DFT results

With PET-OMat-S (machine-learned potential), we obtain for Co2NiSi6 in P-3m1, #164 (biaxially strained by -1.5% in the (0001) plane, cell otherwise fixed) a strain energy of 7.499 meV per atom and an average in-plane normal stress (+ tensile, − compressive) of -6.509 GPa.

With PBEsol, we obtain for ordered TiPtGe0.5Si0.5 in P-4m2, #115 ((001) biaxial strain, ε = +1.5%) a strain energy of 4.619 meV per atom and an average in-plane normal stress (+ tensile, − compressive) of 3.024 GPa.

With PET-MAD-S 1.6 (machine-learned potential), we obtain for cubic perovskite BaTiO3 (+1% strain along [110], no Poisson relaxation) a strain energy of 1.283 meV per atom and a longitudinal stress in uniaxial tension (+) or compression (−) of 3.188 GPa.

Calculations on zinc-blende CuCl in F-43m (+3% uniaxial strain along [110]) with GFN1-xTB (tight binding) yield a strain energy of 2.218 meV per atom and a longitudinal stress in uniaxial tension (+) or compression (−) of 1.164 GPa.

With PET-OMat-S (machine-learned potential), we obtain for tetragonal HfO2 ((001) biaxial strain, ε = -1%) a strain energy of 4.052 meV per atom and an average in-plane normal stress (+ tensile, − compressive) of -5.846 GPa.

Calculations on ordered GeS0.25Te0.75 in Pm, #6 ((001) biaxial strain, ε = +0.75%) with rev-vdW-DF2 yield a strain energy of 0.936 meV per atom and an average in-plane normal stress (+ tensile, − compressive) of 0.753 GPa.

Calculations on CdZnSeTe in R3m (+0.8% biaxial strain in the (0001) plane) with PET-MAD-S 1.6 (machine-learned potential) yield a strain energy of 1.019 meV per atom and an average in-plane normal stress (+ tensile, − compressive) of 0.701 GPa.

With PBE, we obtain for an atomically thin sheet of ordered Hf0.5Zr0.5SeTe (uniaxially strained by +3% along a shortest lattice vector) a strain energy of 5.755 meV per atom and a uniaxial stress (tension positive) of 1.419 N/m.

Calculations on ordered MoS1.25Se0.75 in Pm, #6 ((001) biaxial strain, ε = -0.8%) with GFN1-xTB (tight binding) (remark: doubtful: it relaxed to a cell whose proportions differ from the given one's by over 8%) yield a strain energy of 1.301 meV per atom and an average in-plane normal stress (+ tensile, − compressive) of -1.412 GPa.

Calculations on CuPt7 in Fm-3m (-1% uniaxial strain along [110]) with PET-OMAD-S (machine-learned potential) yield a strain energy of 0.953 meV per atom and a longitudinal stress in uniaxial tension (+) or compression (−) of -2.211 GPa.

With PET-OMat-S (machine-learned potential), we obtain for In2GaS3 in Immm (+1.5% biaxial strain in the (001) plane) a strain energy of 2.538 meV per atom and an average in-plane normal stress (+ tensile, − compressive) of 1.203 GPa.

Calculations on Ru4Co in R-3m (+2.4% biaxial strain in the (0001) plane, other dimensions held) with PET-OMat-S (machine-learned potential) yield a strain energy of 28.80 meV per atom and an average in-plane normal stress (+ tensile, − compressive) of 13.64 GPa.

Calculations on SnSiO4 in Pmn21 (+1% biaxial strain in the (001) plane, other dimensions held) with rigid-ion Morse (force field) yield a strain energy of 3.403 meV per atom and an average in-plane normal stress (+ tensile, − compressive) of 5.244 GPa.

With PET-MAD-S 1.6 (machine-learned potential), we obtain for an atomically thin sheet of TiSe2 (in-plane strain: -3%, biaxial) a strain energy of 17.09 meV per atom and an average in-plane stress (tensile positive) of -2.580 N/m.

With rigid-ion Morse (force field), we obtain for cubic BaZrO3 (uniaxially strained by +1% along [111]) a strain energy of 0.986 meV per atom and a longitudinal stress in uniaxial tension (+) or compression (−) of 2.143 GPa.

With PBEsol, we obtain for ordered In0.25Ga0.5Sc0.25N in P-42m, #111 (uniaxially strained by +1% along [100]) a strain energy of 0.382 meV per atom and a longitudinal stress in uniaxial tension (+) or compression (−) of 1.002 GPa.

With PET-OMat-S (machine-learned potential), we obtain for CrCdSTe in P3m1 (+1% uniaxial strain along [1-100], other dimensions held) a strain energy of 0.539 meV per atom and a longitudinal stress in uniaxial tension (+) or compression (−) of 0.754 GPa.

Calculations on TaAg3 in Pm-3m, #221 (uniaxially strained by -3% along [111]) with PET-OMat-S (machine-learned potential) yield a strain energy of 4.869 meV per atom and a longitudinal stress in uniaxial tension (+) or compression (−) of -2.599 GPa.

With PET-OMAD-S+D3(BJ) (machine-learned potential), we obtain for ordered WS1.75Te0.25 in P3m1, #156 (uniaxially strained by -1.5% along [11-20]) a strain energy of 2.860 meV per atom and a longitudinal stress in uniaxial tension (+) or compression (−) of -3.521 GPa.

Calculations on ordered Ga0.75Al0.25As in Pm, #6 ((001) biaxial strain, ε = -1%) with GFN1-xTB (tight binding) yield a strain energy of 1.977 meV per atom and an average in-plane normal stress (+ tensile, − compressive) of -1.380 GPa.

With PBEsol, we obtain for ordered InGa0.5Al0.5O3 in Cm, #8 (sheared by +4.5% between the [001] and [010] axes) a strain energy of 2.432 meV per atom and a shearing stress (τ) of 1.489 GPa.

With SevenNet-l3i5 (machine-learned potential), we obtain for LuGaO3 in P63/mmc (+1.5% shear strain between [0001] and [11-20]) a strain energy of 0.898 meV per atom and a shearing stress (τ) of 1.582 GPa.

With PBEsol, we obtain for Cu2InAlO4 in C2/m (-1% biaxial strain in the (010) plane) a strain energy of 2.889 meV per atom and an average in-plane normal stress (+ tensile, − compressive) of -3.731 GPa.

With PBEsol, we obtain for Ti2TaNi2PdGe3 in Amm2, #38 ((001) biaxial strain, ε = -0.75%) a strain energy of 1.622 meV per atom and an average in-plane normal stress (+ tensile, − compressive) of -2.283 GPa.

Calculations on an atomically thin sheet of CuSnO2 (uniaxially strained by +1% along a shortest lattice vector) with PBE+D3(BJ) yield a strain energy of 0.594 meV per atom and a uniaxial stress (tension positive) of 0.533 N/m.

With PBE, we obtain for ordered Mg0.5Zn0.5Al2O4 in F-43m, #216 (-3% strain along [001], no Poisson relaxation) a strain energy of 7.892 meV per atom and a longitudinal stress in uniaxial tension (+) or compression (−) of -8.309 GPa.

With PBE, we obtain for Y2ScAlO6 in P-6m2, #187 ((0001) biaxial strain, ε = +1%) a strain energy of 1.825 meV per atom and an average in-plane normal stress (+ tensile, − compressive) of 2.326 GPa.

Calculations on ordered LiTa0.5Nb0.5O3 in R3, #146 ((0001) biaxial strain, ε = -0.75%) with PBE yield a strain energy of 1.079 meV per atom and an average in-plane normal stress (+ tensile, − compressive) of -1.691 GPa.

With PET-OMat-S (machine-learned potential), we obtain for ScAlO3 in R32, #155 (uniaxially strained by -2.4% along [0001]) a strain energy of 4.283 meV per atom and a longitudinal stress in uniaxial tension (+) or compression (−) of -5.920 GPa.

Calculations on theta-Al2O3 ((001) biaxial strain, ε = -1%) with PET-MAD-S 1.6 (machine-learned potential) yield a strain energy of 2.459 meV per atom and an average in-plane normal stress (+ tensile, − compressive) of -4.263 GPa.

With PET-MAD-S 1.6 (machine-learned potential), we obtain for ordered InTe0.5S0.5 in Fmmm, #69 (biaxially strained by +1.6% in the (001) plane, cell otherwise fixed) a strain energy of 2.686 meV per atom and an average in-plane normal stress (+ tensile, − compressive) of 0.889 GPa.

With SevenNet-0 (machine-learned potential), we obtain for GeSi3O8 in C2/m (-2.4% biaxial strain in the (001) plane) a strain energy of 15.04 meV per atom and an average in-plane normal stress (+ tensile, − compressive) of -11.61 GPa.